DFT results

r2SCAN gives CaCuGe2 (Cmcm) a magnetic moment per atom of 0.0 μB per atom.
r²SCAN+rVV10 predicts that the monolayer BiOI/As(011̄2) interface has an ideal work of separation (unrelaxed) of 0.271 J/m2, a monolayer–substrate separation of 3.51 Å, a work function Φ of the contact of 4.48 eV and a vacuum level change (sheet-covered minus bare surface) of 0.0648 eV.
r2SCAN gives a Ga/AlSb(110) Schottky junction an interface energy per unit area of 0.605 J/m2.
r²SCAN+rVV10 with HSE06 band edges predicts that the tetragonal MgSiAs₂(101)/cubic Ge(110) heterojunction has a valence band offset of MgSiAs₂ with respect to Ge of -0.960 eV and a conduction band offset of MgSiAs₂ with respect to Ge of 0.126 eV.
r²SCAN+rVV10 predicts that hexagonal NiSb(0001) on cubic CaF₂(111) has a shortest distance across the interface of 1.98 Å and an interfacial dipole shift of 1.80 eV.
r²SCAN+rVV10 predicts that cubic HoAs(100) on orthorhombic YCuS₂(100) (remark: this method failed a lab check: work of separation) has a work of interfacial separation of 0.872 J/m2.
r²SCAN+rVV10 predicts that tetragonal In(001) on cubic YPtSb(100) (remark: this method failed a lab check: work of separation) has a work of interfacial separation of 1.49 J/m2.
r²SCAN+rVV10 predicts that ZrSiO₄(101) (zircon type) with a Rh(111) overlayer has an equilibrium interfacial distance d_0 of 2.22 Å.
r²SCAN+rVV10 gives hexagonal Tb(101̄0) on tetragonal Ba₂SnO₄(001) (remark: this method failed a lab check: work of separation) a work of interfacial separation of 1.13 J/m2.
a dielectric-dependent hybrid + SOC gives the KₓNa₁₋ₓTaO₃ (x = 0.5)–BaTiO₃ heterointerface, pseudomorphic on Ba₀.₅Pb₀.₅TiO₃(001) (remark: this method failed a lab check: barrier for electrons) a conduction band offset of BaTiO₃ with respect to K₀.₅Na₀.₅TaO₃ of -0.267 eV.
r²SCAN+rVV10 predicts that monoclinic BaBiO₃(101̄) on cubic InAs(110) has a work of interfacial separation of 1.38 J/m2, a shortest distance across the interface of 1.80 Å and an interfacial dipole shift of -0.391 eV.
r²SCAN+rVV10 predicts that orthorhombic FeAl₃Si₂(001) on cubic RuAl(100) has a work of interfacial separation of 6.29 J/m2, a shortest distance across the interface of 2.39 Å and a contact potential difference Φ(FeAl₃Si₂) − Φ(RuAl) of 0.124 eV.
r²SCAN+rVV10 gives tetragonal In(110) on orthorhombic Ag₂BaSnS₄(010), fit 3 (remark: this method failed a lab check: work of separation) a work of interfacial separation of 0.488 J/m2.
HSE06 gives beta-Ga2O3 (C2/m) a calculated VBM–CBM gap of 4.2 eV. Experimentally, Ga2O3 (C2/m) has a band gap of 4.9 eV (monoclinic).
r²SCAN+rVV10 predicts that cubic Ni(110) on orthorhombic SrY₂O₄(100), fit 3 has a shortest distance across the interface of 1.96 Å and an interfacial dipole shift of 2.38 eV.
r²SCAN+rVV10 with HSE06 band edges gives Cmc21 SrBi2Ta2O9(100) on F-43m VFeSb(100) a valence band offset of SrBi₂Ta₂O₉ with respect to VFeSb of -2.48 eV and a conduction band offset of SrBi₂Ta₂O₉ with respect to VFeSb of -0.185 eV.